Calculated properties

MgRh5 in P-62m; TM; density of states within about 0.2 eV of the Fermi level 1.210 states/eV per atom
B2 AlRh, -2% biaxial strain in the (110) plane; r²SCAN-L; density of states within about 0.2 eV of the Fermi level 0.304 states/eV per atom; mean Fermi velocity 5.249 10⁵ m/s; energy relative to the unstrained cell 13.78 meV/atom; mean in-plane stress, positive in tension -8.520 GPa